formula & symmetry & case & functional & remark & result \\
\hline
Ga$_{5}$Zn$_{3}$Sr$_{2}$ & P$\bar{4}$m2, #115 & neutral Sr vacancy ($\mathrm{V_{Sr}}$), 30-atom simulation cell, with respect to the elemental phases & HSE06 & doubtful: it includes the strain energy of another functional's geometry & E$_{f}$ 3.2 eV \\
LaMg$_{8}$Sb$_{6}$(10$\bar{1}$1) slab & R$\bar{3}$, #148 & 13.3 Å slab & LDA & doubtful: it includes the strain energy of another functional's geometry & specific surface energy 0.7 J/m² \\
Mo2CuAl9 & P312 & neutral Cu-on-Mo antisite (next to 12 Al), 36-atom cell, from the pure elements & MACE-MPA-0 (machine-learned potential) & - & E$_{f}$ 2.0 eV \\
SnCdCs$_{2}$Te$_{4}$ & I$\bar{4}$2m, #121 & - & PET-MAD-S 1.6+D3(BJ) (machine-learned potential) & - & volume 39 Å^3/atom \\
WPt5 & R32 & - & PET-MAD-S 1.6 (machine-learned potential) & - & polycrystalline shear modulus in the Voigt-Reuss-Hill approximation 78.84 GPa; VRH Young's modulus 215.3 GPa; C$_{11}$ 385.9 GPa; C$_{12}$ 213.1 GPa; C$_{13}$ 196.1 GPa; C$_{33}$ 414.3 GPa \\
ZnZr$_{2}$Mg$_{2}$ & - & (001)-cut slab, ~10 Å thick, indexed on the ordered crystal's axes, outermost Mg replaced by In & HISS+SOC & - & calculated E$_{g}$ 0.0 eV \\
tavorite VPO$_{4}$F & - & neutral vanadium vacancy ($\mathrm{Vac_{V}}$), 28-atom host supercell & PBEsol+DMFT & - & maximum PM-phase persistent d-shell moment 0.028 μ_B; largest equal-time local magnetic moment of any d shell 1.425 μ_B \\
VMo2TaS8 & Pmm2 & Nb substituting for Mo (site 2 of 2), 1 in 4 & r²SCAN+rVV10 & - & near-Fermi-level density of states (DOS, window half-width ≈ 0.4 eV) 0.505 states/eV per atom \\
FeCrY$_{2}$ & R3m, #160 & vanadium dopant on a Cr site, 1 in every 7 substituted & HSE06 & - & near-Fermi-level density of states (DOS, window half-width ≈ 0.4 eV) 0.795 states/eV per atom \\
Zn$_{5}$Cu$_{6}$Ge & P2/m, #10 & - & HSE06 & doubtful: it includes the strain energy of another functional's geometry & formation energy -0.1 eV per atom \\
BiCa(110) slab & P4/mmm, #123 & 10.5 Å slab & HSE06 & doubtful & near-Fermi-level density of states (DOS, window half-width ≈ 0.2 eV) 0.211 states/eV per atom \\
GeSiC$_{3}$ & Imm2, #44 & - & PET-MAD-S 1.6 (machine-learned potential) & - & volume 10 Å^3/atom \\
Ga$_{3}$AlCu$_{4}$Se$_{2}$Te$_{6}$ & P1, #1 & - & r2SCAN & - & theoretical density 5.643 g/cc; average distance from each atom to its closest neighbor 2.495 Å; a 7.240 Å; unit-cell parameter b 7.250 Å; c-axis length 8.383 Å; mean Ga–neighbor distance (4 nearest neighbors) 2.609 Å \\
β-HgS & F-43m & Ge substituting for Hg, 1 in 16 & HSE06 & - & substitution energy 0.8 eV \\
Ti3NbC2N2 & R3m & (11-20) surface, 7.6 Å film & HSE06 & doubtful: it includes the strain energy of another functional's geometry & specific surface energy 3.2 J/m² \\
TaRb$_{2}$F$_{2}$Br$_{4}$(110) slab & C2/m, #12 & 11.9 Å slab & HSE03+SOC & doubtful: it includes the strain energy of another functional's geometry & specific surface energy 0.0 J/m² \\
RuLiO$_{3}$ & R$\bar{3}$c, #167 & Mg dopant on a Li site ($\mathrm{Mg_{Li}}$), 1 in every 8 substituted & WC & doubtful: a missing or small moment may come from starting with too little spin, or none & near-Fermi-level density of states (DOS, window half-width ≈ 0.4 eV) 0.614 states/eV per atom \\
Zn$_{3}$Cd$_{2}$S$_{2}$Te$_{3}$ & Cm, #8 & - & Stillinger-Weber (force field) & - & volume 27 Å^3/atom \\
ZnNiRhTa & I$\bar{4}$m2, #119 & - & HSE06 & doubtful: it includes the strain energy of another functional's geometry & formation energy -0.5 eV per atom \\
WTa$_{2}$ZrC$_{4}$(100) slab & I$\bar{4}$m2, #119 & 11.2 Å slab & r²SCAN+SOC & - & calculated E$_{g}$ 0.0 eV \\
SnGe12Si & R3m & neutral Sn-on-Ge antisite (site 1 of 12), 42-atom cell, from the pure elements & LDA & doubtful: it includes the strain energy of another functional's geometry & E$_{f}$ 0.4 eV \\
Al$_{4}$NiY$_{2}$Si$_{2}$ & C2/m, #12 & Pd dopant on a Ni site ($\mathrm{Pd_{Ni}}$), 1 in every 4 substituted & r2SCAN & - & near-Fermi-level density of states (DOS, window half-width ≈ 0.4 eV) 0.312 states/eV per atom \\
Zr2AuAl3 & R-3m & - & HSE06 & - & near-Fermi-level density of states (DOS, window half-width ≈ 0.4 eV) 0.530 states/eV per atom \\
Ni$_{2}$BaSi & P6$_{3}$/mmc, #194 & - & SevenNet-l3i5 (machine-learned potential) & - & volume 20 Å^3/atom \\
Zn$_{4}$Hg$_{2}$S$_{5}$Se & P3m1, #156 & Ga dopant on a Hg site ($\mathrm{Ga_{Hg}}$) (site 1 of 2), 1 in every 6 substituted & HSE06 & doubtful: the k-mesh, or the interpolation on it, may be too coarse & calculated largest energy gap near the Fermi level 1.133 eV \\
GaCdNO & Pca2$_{1}$, #29 & Hg dopant on a Ga site ($\mathrm{Hg_{Ga}}$), 1 in every 8 substituted & HSE06 & - & calculated largest energy gap near the Fermi level 1.145 eV; calculated HOMO-LUMO gap 1.145 eV; cell spin magnetic moment 1 μ_B; maximum local spin moment 0.562 μ_B \\
Pt$_{3}$S$_{2}$Se$_{2}$Te$_{2}$ & Cm, #8 & neutral Te vacancy ($\mathrm{V_{Te}}$) (site 2 of 2), 36-atom simulation cell, with respect to the elemental phases & PET-MAD-S 1.6 (machine-learned potential) & doubtful: it includes the strain energy of another functional's geometry & E$_{f}$ 2.0 eV \\
CsNaPb2Br6 & R3 & neutral Pb vacancy (site 2 of 2), 40-atom cell & revTPSS & doubtful & cell spin magnetic moment 0.500 μ_B; maximum local spin moment 0.047 μ_B \\
CuNiYMg(110) slab & F$\bar{4}$3m, #216 & 4.6 Å slab & HSE06 & - & calculated E$_{g}$ 0.0 eV \\
GdIrIn & P31m & Ni substituting for Ir (next to 6 Gd and 3 In), 1 in 9 & SevenNet-0 (machine-learned potential) & - & substitution energy 0.4 eV \\
NaInGe2O6 & C2/c & neutral O vacancy (3-fold site), 40-atom cell, from the pure elements & r²SCAN+D3(BJ) & - & E$_{f}$ 3.6 eV \\
Ag$_{2}$Pd$_{5}$Zr & I4/mmm, #139 & neutral H in an interstitial position ($\mathrm{H_{i}}$), 32-atom host supercell & r2SCAN & - & largest atomic shift in the host crystal 0.070 Å \\